Calculated properties

| crystal | symmetry | system | method | result |
|---|---|---|---|---|
| Ta₂S₅ | Cmmm, no. 65 | 3 GPa | MACE-MPA-0 (machine-learned potential) | volume 23.6 Å³/atom |
| CuGaInO₄ | R3m, no. 160 | ε_[112̄0] = -1.5%, uniaxial | DFT (PBE) | lattice constant a 3.435 Å; lattice constant c 24.99 Å; density 6.158 g/cm³; mean distance to the nearest neighbour 1.996 Å; shortest distance from Cu to its first shell of neighbours 1.981 Å; longest distance from Cu to its first shell of neighbours 2.180 Å |